Calculated properties

Formula; Space group; System; Theory; Remark; Result
Cu₅ScO₄; P4/mmm; -; r²SCAN; -; cell volume per atom 11.3 Å^3/atom
rubidium hexachloroplumbate(IV) (Rb₂PbCl₆); Fm3̄m; -; HSEsol; -; theoretical band gap Eg 2.57 eV
Ca3OsO6; P21/c; -; r²SCAN; the magnetic order is undecided; "largest atom-resolved magnetic moment 0.92 μB; saturation magnetic polarisation Js 0.18 T; energy change from FM to the most stable non-FM ordering -1 meV per magnetic atom"
TlNdTe₂; R3̄m; (0001) face; r2SCAN+rVV10; 4f levels left out; IP 4.04 eV
Ni₃TiO₅; P1; -; r2SCAN+U; -; net magnetic moment μ 0.00 μ_B/atom
Sr₄O₃; Pm3̄m; -; r²SCAN; -; "crystallographic density Dx 4.61 g/cm3; formation energy with respect to competing phases 122 meV/atom; E_coh per atom 4.67 eV atom⁻¹; N(EF) 0.11 per eV per atom"
Cu₂C₃S₃; P1̄; -; r²SCAN; -; E_f 0.03 eV atom⁻¹
K2Mo2O7; C2/c; (100) surface; r²SCAN; -; surface energy 0.17 J/m2
K2NiF4-type dicalcium germanate; -; (101) face; r²SCAN; -; surface energy 1.25 J/m2
Ce₃EuErN₅; P3̄m1; -; r²SCAN; "4f moments left out; the magnetic order is undecided"; "largest atom-resolved magnetic moment 6.56 μB; saturation magnetic polarisation Js 0.62 T; magnitude of the spin polarization at the Fermi level 76 %; energy change from FM to the most stable non-FM ordering 0.0 meV per magnetic atom"
HfTi₂O₆; P2₁/c; -; r2SCAN+rVV10; -; cell volume per atom 11.4 Å^3/atom
antiperovskite La₃AlN; -; -; SCAN; -; E_f -0.88 eV atom⁻¹
CuFeRh₂O₅; P6̄m2; -; r2SCAN+U; -; "stabilisation energy of the lowest-energy order found (collinear or non-collinear) with respect to the candidate's own magnetic order 20.1 meV per magnetic atom; noncollinear stabilization energy with the crystal structure held fixed 24.9 meV per magnetic atom; noncollinear (NCL) energy gain ΔE vs. the lowest collinear (CL) state 20.1 meV per magnetic atom; energy of the FM state above the lowest magnetic order (collinear or noncollinear) 316 meV per magnetic atom"
Co₃RhIn₄; Im3̄m; double counting: fixed, bands: r2scan, kelvin: 600; r2SCAN+DMFT at 600 K with a fixed double counting, paramagnetic; -; "gap in the paramagnetic DMFT spectral function 0.0 eV; largest PM-state long-lived site magnetic moment along one axis calculated with DMFT 0.48 μB; maximum root-mean-square z component of the instantaneous local moment in DMFT 1.45 μB"
BaMnFe₄O₈; P3̄1m; -; r2SCAN+U; -; cell volume per atom 13.0 Å^3/atom
Ti₂WO₆; P4̄2₁m; -; r2SCAN+U; -; "largest atom-resolved magnetic moment 1.00 μB; saturation magnetic polarisation Js 0.00 T; magnitude of the spin polarization at the Fermi level 0.00 %"